Calculated properties

Q: What does HSE06 on r2SCAN geometries give for a Zn atom (neighbours O at 1.88, 1.95, 1.99 and 2.14 Å; nearest metal Zn at 2.82 Å; 2.38 Å from the defect) at an O vacancy (charge +1; the missing O was bonded to 2 Ga and 2 Zn; nearest metals Ga at 1.9 Å, Zn at 2.4 Å, Zn at 2.4 Å, Ga at 2.7 Å and Ga at 3.5 Å) in a-In–Ga–Zn–O with cation ratio In:Ga:Zn = 1:3:6 (remark: a learned potential made the glass; this form is never the stable one in HSE06)?
A: The s-channel spin population in the atom's projector augmented-wave sphere is 0.001 electrons, the on-site p spin magnetisation within the PAW radius is 0.002 electrons and the l = 2 spin population in the atom's PAW augmentation sphere is 0.006 electrons.

Task: estimate the LAK on r2SCAN geometries result for a Ga atom (neighbours O at 1.85, 1.89 and 1.90 Å; H at 1.66 Å; nearest metal Ga at 2.75 Å; 1.66 Å from the defect) at an O vacancy holding one H (charge 0; as H on metal; the missing O was bonded to 3 Ga; nearest metals Ga at 1.8 Å, Ga at 1.9 Å, Ga at 2.2 Å, Ga at 3.3 Å and In at 3.9 Å) in amorphous oxide of In and Ga in the atomic ratio 1:5 (remark: a learned potential made the glass; the structure isn't a minimum in HSE06; this form is never the stable one in HSE06).
Answer: s-channel spin population in the atom's projector augmented-wave sphere 0.010 electrons, on-site p spin magnetisation within the PAW radius 0.016 electrons and l = 2 spin population in the atom's PAW augmentation sphere 0.009 electrons

Task: estimate the HSE06 on r2SCAN geometries result for an H atom (no metal; nearest O at 2.31 and 2.46 Å) with the most spin in its sphere at an O vacancy holding two H (charge +1; as unbonded H and H on metal; the missing O was bonded to 3 Ga; nearest metals Ga at 1.7 Å, Ga at 2.1 Å, Ga at 2.5 Å, Ga at 3.0 Å and Ga at 3.4 Å) in amorphous oxide of Ga and Zn in the atomic ratio 5:1 (remark: a learned potential made the glass; this form is never the stable one in HSE06).
Answer: s-channel spin population in the atom's projector augmented-wave sphere 0.342 electrons

Task: estimate the HSE06 on r2SCAN geometries result for a Ga atom (neighbours O at 1.83, 1.84, 1.89 and 1.92 Å; nearest metal Ga at 2.73 Å; 2.02 Å from the defect) at an O vacancy (charge +1; the missing O was bonded to 1 In and 2 Ga; nearest metals In at 1.7 Å, Ga at 2.0 Å, Ga at 2.0 Å, Ga at 3.6 Å and Ga at 3.8 Å) in a-In–Ga–Zn–O with cation ratio In:Ga:Zn = 1:2:1 (remark: a learned potential made the glass; this form is never the stable one in HSE06).
Answer: s-channel spin population in the atom's projector augmented-wave sphere 0.003 electrons, on-site p spin magnetisation within the PAW radius 0.007 electrons and l = 2 spin population in the atom's PAW augmentation sphere 0.007 electrons